Simulation summary

Q: What does DFT (r2SCAN) give for Sr$_3$Pd$_3$Si (space group C2/m)?
A: The formation energy is -0.67 eV per atom.

Task: estimate the DFT (r2SCAN) result for MoAl$_3$ (space group Immm).
Answer: formation energy -0.31 eV per atom

Q: What does DFT (r2SCAN) give for LiPtTeO$_6$ (space group P$\bar{3}$1c)?
A: The formation energy is -1.01 eV per atom.

Task: estimate the DFT (r2SCAN) result for ZrCuGaGe (space group P4/nmm).
Answer: formation energy -0.45 eV per atom

Task: estimate the r2SCAN+rVV10 result for Cs$_2$HgOH (space group P2$_1$/m).
Answer: formation energy -0.89 eV per atom

Task: estimate the DFT (r2SCAN) result for La$_3$YCu$_2$ (space group Pmc2$_1$).
Answer: formation energy -0.12 eV per atom

Task: estimate the DFT (r2SCAN) result for Zr7N8 (space group P-1).
Answer: formation energy -1.89 eV per atom

Q: What does r2SCAN+rVV10 give for K$_3$Tl$_2$AgBr$_6$ (space group C2/m)?
A: The formation energy is -1.34 eV per atom.

Q: What does DFT (r2SCAN) give for Ti3TaRh2 (space group P4/mmm)?
A: The formation energy is -0.58 eV per atom.

Task: estimate the r2SCAN+rVV10 result for C$_{24}$H$_{35}$I$_2$NO$_5$ (space group P1).
Answer: formation energy -0.22 eV per atom

Task: estimate the r2SCAN+U result for langasite-type Pb$_3$Mn$_3$(TeO$_6$)(PO$_4$)$_2$.
Answer: formation energy -2.00 eV per atom

Task: estimate the DFT (r2SCAN) result for Rh$_2$IrAu (space group P4/mmm).
Answer: formation energy 0.05 eV per atom

Q: What does DFT (r2SCAN) give for Li$_3$Cr$_2$HfS$_6$ (space group C2/m)?
A: The formation energy is -1.42 eV per atom.

Q: What does DFT (r2SCAN) give for Cr3MnRh12 (space group P4/mmm)?
A: The formation energy is -0.17 eV per atom.

Q: What does DFT (r2SCAN) give for ScZr$_8$ (space group P6/mmm)?
A: The formation energy is -0.02 eV per atom.

Task: estimate the DFT (r2SCAN) result for MgIrGe$_2$ (space group Cmcm).
Answer: formation energy -0.39 eV per atom

Task: estimate the DFT (r2SCAN) result for CaYMgAl (space group P4mm).
Answer: formation energy -0.21 eV per atom

Q: What does DFT (r2SCAN) give for Ca$_2$LaZn$_2$Ga$_2$ (space group R$\bar{3}$m)?
A: The formation energy is -0.48 eV per atom.

Task: estimate the DFT (r2SCAN) result for VCoNiIr (space group Pmmm).
Answer: formation energy -0.30 eV per atom

Task: estimate the DFT (r2SCAN) result for Ca$_2$InSn$_3$ (space group Cmmm).
Answer: formation energy -0.48 eV per atom

Q: What does r2SCAN+U give for LiCoGaF6 (space group P42nm, #102)?
A: The formation energy is -2.82 eV per atom.

Task: estimate the r2SCAN+U result for Ra$_2$Cr$_2$Ti$_4$O$_{13}$ (space group C2/m).
Answer: formation energy -3.11 eV per atom

Q: What does DFT (r2SCAN) give for BaAu$_2$Al$_3$ (space group Cmcm)?
A: The formation energy is -0.52 eV per atom.

Task: estimate the DFT (r2SCAN) result for Ca$_2$NiZn (space group Amm2).
Answer: formation energy -0.17 eV per atom

Task: estimate the DFT (r2SCAN) result for Cu$_2$Ag$_5$ (space group I4/mmm).
Answer: formation energy 0.07 eV per atom

Q: What does DFT (r2SCAN) give for Mn$_2$Ni$_5$Ga (space group I4/mmm)?
A: The formation energy is -0.26 eV per atom.

Task: estimate the DFT (r2SCAN) result for Zr$_3$Ni$_2$IrZn$_3$ (space group P$\bar{6}$2m).
Answer: formation energy -0.50 eV per atom

Task: estimate the DFT (r2SCAN) result for Y$_3$PdPt$_2$ (space group Cmmm).
Answer: formation energy -1.16 eV per atom

Task: estimate the DFT (r2SCAN) result for Li$_7$CoN$_4$ (space group P4$_2$/nmc).
Answer: formation energy -0.43 eV per atom

Task: estimate the r2SCAN+rVV10 result for Tl$_6$SnBr$_8$ (space group R$\bar{3}$).
Answer: formation energy -0.90 eV per atom

Q: What does r2SCAN+rVV10 give for InPSeS$_3$ (space group P1)?
A: The formation energy is -0.45 eV per atom.

Q: What does DFT (r2SCAN) give for VNi2Al5 (space group I4/mmm)?
A: The formation energy is -0.47 eV per atom.